First-principles data

## Ni10Ag2ZnSb3 in Pmm2, far pair
DFT (LDA) results
average DOS within approximately ±0.4 eV of the Fermi level: 0.751 states/eV per atom

## CuMgO2 in Cmme, #67, Au at the Cu position (Au_Cu), 1 in 8
vdW-DF-cx results
remark: doubtful: it includes the strain energy of another functional's geometry
substitution energy: 2.26 eV

## Mg3TiRh4 in R-3m
DFT-r2SCAN results
average DOS within approximately ±0.4 eV of the Fermi level: 0.380 states/eV per atom

## (001) orthorhombic LaYO$_3$ surface in Pnma, 8.8 Å film
HISS results
electron affinity: 1.43 eV

## (0001) Fe$_3$Si surface in P6$_3$/mmc, 6.1 Å film
vdW-DF-C09 results
remark: doubtful: it includes the strain energy of another functional's geometry
surface energy σ: 2.55 J m⁻²

## RuNi2Cu in P4/mmm, (110) surface, 5.4 Å film
DFT-r2SCAN results
vacuum work function: 4.80 eV

## Mg$_3$Ga$_{13}$ in Amm2, Zn$_{Ga}$ (site 3 of 7), 1 in 26
SOGGA11 results
remark: doubtful: it includes the strain energy of another functional's geometry
substitution energy: 0.11 eV

## diamond-cubic Ge in Fd$\bar{3}$m
DFT-PBEsol results
Hill-averaged Poisson ratio: 0.219
isotropic aggregate V$_P$: 5.004 km s⁻¹
polycrystalline transverse sound velocity: 3.002 km s⁻¹
θ$_D$^el: 347.7 K
experimental value: Poisson's ratio = 0.26 (diamond, 300 K), longitudinal speed of sound = 5400 m/s, transverse speed of sound = 3.26 km/s, Debye temperature = 378 K (diamond cubic, calorimetric, from low-temperature heat capacity)

## (110) Zr$_2$VN$_2$ surface in C2/m, 8.2 Å film
MS-PBEl results
average DOS within approximately ±0.2 eV of the Fermi level: 0.586 states/eV per atom

## Zr2TaRh in P4/mmm
DFT-HSE06 results
average DOS within approximately ±0.2 eV of the Fermi level: 0.600 states/eV per atom
average band velocity magnitude at E$_F$: 4.929 10⁵ m/s

## IrNi$_6$Cu$_2$Ag$_3$ in Immm
optPBE-vdW results
theoretical electronic band gap: 0.00 eV

## PtSSe, Sb$_{Se}$ (site 2 of 3) in a sheet, 1 in 9
DFT-r2SCAN results
a: 3.582 Å
lattice parameter b: 18.94 Å
distance between the outermost atomic planes: 3.158 Å
average distance from the impurity site to the 3 nearest atoms: 2.648 Å
change in the in-plane area per atom: -0.090 %

## (001) NiNbO$_4$ surface in C2/m, 6.1 Å film
DFT-PBEsol results
average DOS within approximately ±0.2 eV of the Fermi level: 0.300 states/eV per atom
spin polarization near the Fermi level: -17.56 %
max. atomic spin moment m$_s$: 0.831 μ_B

## Ti$_5$Ru$_6$Sb in Immm, Vac$_{Ru}^{0}$ (next to 6 Ru, 1 Sb and 7 Ti), 24-atom cell, from the pure elements
DFT-PBEsol results
formation energy E$_f$: 1.99 eV

## CdMg2S2Se in Cm
DFT-r2SCAN results
hole effective mass (harmonic mean over directions): 0.486 m_0
G$_{VRH}$: 18.45 GPa
VRH-averaged elastic modulus E: 49.93 GPa
Hill-averaged Poisson ratio: 0.353
isotropic aggregate V$_P$: 4.874 km s⁻¹
polycrystalline transverse sound velocity: 2.324 km s⁻¹

## Ni$_2$Nb$_4$S$_8$Te$_3$Se in P1
r2SCAN+D3(BJ) results
formation energy: -0.87 eV per atom

## (100) Cu$_8$Se surface in I4/mmm, 7.8 Å film
DFT-r2SCAN results
remark: doubtful: the cells may differ in a second way, such as a distortion that only some of them made, so their differences needn't come from the stated change
vacuum work function: 4.89 eV

## TaMoN in Cm, C substituting for N, 1 in 12
DFT-PBEsol results
average DOS within approximately ±0.4 eV of the Fermi level: 0.584 states/eV per atom

## NbWMo$_2$Si$_8$ in I4/mmm
SCAN+rVV10 results
average DOS within approximately ±0.4 eV of the Fermi level: 0.218 states/eV per atom

## Pd2Ag2Al in I4/mmm
PET-OMAD-S (machine-learned potential) results
remark: without LO-TO splitting
highest phonon wavenumber at q = 0 (without LO–TO splitting): 323 cm^-1

## (11$\bar{2}$0) WMoGe$_2$ surface in P$\bar{6}$m2, 6.3 Å film
DFT-HSE06 results
average DOS within approximately ±0.2 eV of the Fermi level: 0.425 states/eV per atom

## (100) Cd$_2$HgTe$_3$ surface in Pmn2$_1$, 9.2 Å film
DFT-HSE06 results
theoretical electronic band gap: 1.81 eV

## KNaZnO2 in C2/c, (001) surface, 6.7 Å film
DFT-HSE06 results
surface energy σ: 0.51 J m⁻²

## Y6Rh5Cu in Cmmm, (010) surface, 14.3 Å film
N12 results
vacuum work function: 3.10 eV

## Ga2PSb in I-42d
DFT-PBEsol results
mean atomic volume: 23.9 Å³/atom

## Nb$_3$MoCu$_2$Al$_6$ in P3m1
DFT-r2SCAN results
average DOS within approximately ±0.4 eV of the Fermi level: 0.308 states/eV per atom
energy relative to the composition-weighted average of Nb$_2$CuAl$_3$ and Mo$_2$CuAl$_3$ in their P63/mmc forms: -11.13 meV atom⁻¹

## (10$\bar{1}$0) TiMoSi surface in P$\bar{6}$2m, 17.8 Å film
DFT-PBEsol results
vacuum work function: 4.31 eV

## Ba2TlNbO6 in I4/m, Hg substituting for Tl, 1 in 4
optB88-vdW results
substitution energy: 1.93 eV

## V$_{12}$Mo$_2$SiGe in Fm$\bar{3}$
OFR2 results
mean atomic volume: 13.4 Å³/atom

## Sc$_6$ZrS$_8$ in Fm$\bar{3}$m, Se$_{S}$ (6-fold site), 1 in 32
DFT-r2SCAN results
a: 10.40 Å
average distance from the impurity site to the 6 nearest atoms: 2.694 Å
atomic volume change ΔΩ/Ω$_0$: 0.630 %

## cubic ReO3 in Pm-3m, Br substituting for O, 1 in 24
HSEsol results
average DOS within approximately ±0.4 eV of the Fermi level: 0.211 states/eV per atom

## InAl$_7$N$_8$ in Cm, Vac$_{Al}^{0}$ (site 4 of 5), 32-atom cell
DFT-PBEsol results
remark: doubtful: the moment doesn't fit the electron count, so bands are partly filled on this k-mesh
net spin magnetic moment per cell: 1.875 μ_B
max. atomic spin moment m$_s$: 0.453 μ_B